Crystal & Space group & Theory & Result \\
\hline
MoZn$_{16}$Sn$_{15}$Sb$_{16}$As$_{16}$ & P1 & r²SCAN+rVV10 & calculated E$_g$ 0.47 eV \\
Be$_{35}$NbO$_{36}$ & P1 & r2SCAN meta-GGA & maximum local magnetic moment 1.11 μ_B; saturation magnetization 0.00 T; energy of the lowest non-ferromagnetic order relative to the ferromagnetic state -1 meV per magnetic atom \\